According to PBEsol, VMo (P4/mmm) (3 + 3 superlattice) has a bulk modulus of 238 GPa. At the PET-OMAD-S (machine-learned potential) level, half-Heusler TaRhSn shows a bulk modulus of 173 GPa. According to PET-OMat-S (machine-learned potential), cubic intermetallic MgZrIrIn (F-43m, no. 216) has a bulk modulus of 129 GPa. At the PET-OMAD-S (machine-learned potential) level, monoclinic ordered Mg0.25Cd0.25Zn0.5Te0.75S0.25 (Cm, no. 8) shows a bulk modulus of 46 GPa. According to PBEsol, rhombohedral ordered Cd0.8Mg0.2S0.8Se0.2 (R3m, no. 160) has a bulk modulus of 58 GPa. At the LDA level, tetragonal Ga2AlP2As (I-4m2, no. 119) shows a bulk modulus of 86 GPa. At the SevenNet-l3i5 (machine-learned potential) level, orthorhombic intermetallic IrNi5 (Cmmm, no. 65) shows a bulk modulus of 243 GPa. According to PBEsol, hexagonal intermetallic Mg6RuIn2 (P-62m, no. 189) has a bulk modulus of 49 GPa. According to PBEsol, monoclinic Sr2V2O7 (strontium vanadium oxide) (C2/m, no. 12) has a bulk modulus of 64 GPa. At the PBEsol level, hexagonal Ti3Rh3Ni2B (titanium rhodium nickel boride) (P-62m, no. 189) shows a bulk modulus of 230 GPa. At the PBEsol level, rhombohedral Bi6WO12 (bismuth tungsten oxide) (R-3, no. 148) shows a bulk modulus of 90 GPa. At the SevenNet-l3i5 (machine-learned potential) level, monoclinic Cu2CdSiSeTe3 (Cm, no. 8) shows a bulk modulus of 50 GPa. At the HSE06 level, cubic intermetallic ZrRuNiMg (F-43m, no. 216) shows a bulk modulus of 150 GPa. According to PBEsol, orthorhombic intermetallic ScCoZn (Imma, no. 74) has a bulk modulus of 132 GPa. At the PBEsol level, orthorhombic intermetallic Al5Ga (Cmmm, no. 65) shows a bulk modulus of 76 GPa. At the HSE06+D3(BJ) level, monoclinic TiZr2S6 (titanium zirconium sulfide) (C2/m, no. 12) shows a bulk modulus of 47 GPa.